DFT results

trigonal LaErCu2Si2 (P-3m1); PBEsol; volume 19.1 Å³/atom
trigonal Hf3Se2Te4 (P-3m1); rVV10; density 7.558 g/cm³; mean distance to the nearest neighbour 2.848 Å; lattice constant a 3.925 Å; lattice constant c 19.83 Å; mean distance from the Hf site to its 6 nearest neighbours 2.848 Å
orthorhombic Zn2Hg2SSe2Te (Amm2); HSE06; calculated band gap 0.68 eV
tetragonal LaZnGa3 (I-4m2), +5.4% [100]/[001] shear strain; AM05; density of states within about 0.2 eV of the Fermi level 0.264 states/eV per atom